Calculated properties

1. TiBaN2 [Cmce]: HSE06 theoretical VBM–CBM gap 2.26 eV
2. WSn7O16 [R-3]: r2SCAN (remark: the magnetic order is undecided) site magnetic moment (max.) 0.75 Bohr magnetons, J_s 0.08 T, abs(P(E_F)) 81 %, energy gain of the FM state over the most stable alternative spin configuration 2 meV per magnetic atom
3. ZrSI [Pmmn], scheme: MBD-FI, parts: layers: HSE06+TS (on r2SCAN+rVV10's structures) exfoliation energy from HSE06 with the Tkatchenko–Scheffler correction 22.2 meV/Å^2
4. Rb3BiSe3 [P213]: HSE06 theoretical smallest valence-to-conduction band separation at the same k-point 2.89 eV, theoretical band gap in the presence of spin-orbit coupling 2.54 eV
5. Ti7Zr5O24 [Pc], molybdenum incorporated on the zirconium sublattice: the study of a defect in HSE06 (in r2SCAN's lattice) depth of the defect donor level from the conduction band edge (HSE06 hybrid functional) 1.56 eV, HSE06 defect acceptor level above the VBM 3.79 eV, distance of the deepest charge transition level from the closer band edge, calculated with HSE06 1.95 eV
6. AlB2-type YB2 [P6/mmm]: r2SCAN ρ 5.04 g/cc, energy relative to the most stable decomposition products -5 meV per atom, cohesion energy 6.13 eV per atom, Fermi-level density of states 0.28 per eV per atom [expt.: density 5.07 g/cm³ (AlB2 type, calculated from lattice constants, X-ray density)]
7. BaIn [Cmcm]: r2SCAN+rVV10 mean atomic volume 35.4 Å3/atom
8. Zn2MgO3 [Cmc21]: r2SCAN+rVV10 mean atomic volume 11.8 Å3/atom
9. wolframite-type NbScO4 [P2/c]: r2SCAN ρ 4.80 g/cc, energy relative to the most stable decomposition products -54 meV per atom, cohesion energy 6.98 eV per atom
10. Pd5Fe2 [C2/c]: r2SCAN shear modulus 51 GPa, Young's modulus 138 GPa
11. Sn4PtRh2(10-1) slab [C2/m]: r2SCAN work function Φ 4.21 eV
12. Bi16Al31ZrSb16(30-1) slab [C2]: r2SCAN+rVV10 γ_surf 0.64 J/m2
13. Tl2PdAs [R3m]: r2SCAN+rVV10 mean atomic volume 25.4 Å3/atom
14. NbTaHf [P4/nmm]: r2SCAN net magnetic moment μ 0.00 μB/atom
15. PdPt6Cu [Fm-3m], (211) surface: r2SCAN γ_surf 1.94 J/m2
16. Cs2S2O6 [P63mc]: r2SCAN K_0 15 GPa [expt.: Cs2S2O6 (hexagonal): bulk modulus 14.97 GPa (293 K, adiabatic, Hill average of single-crystal constants, optical)]